First-principles data

r²SCAN predicts that YCo2Al5 in Immm has a volume per atom of 16.1 Å^3/atom.
r2SCAN+U+rVV10 predicts that wolframite-type MnMoO4 in P2/c has a largest atom-resolved magnetic moment of 4.09 μB, a saturation magnetization of 0.00 T and a ferromagnetic stabilization energy relative to the lowest competing magnetic order of -7 meV per magnetic atom.